1. Ca3Li2Al [P4/mmm]: SCAN (remark: doubtful: it includes the strain energy of another functional's geometry) energy of formation -0.1 eV per atom
2. TiTa2Ru5Al2 [P4/mmm]: r²SCAN+SOC energy of formation -0.7 eV per atom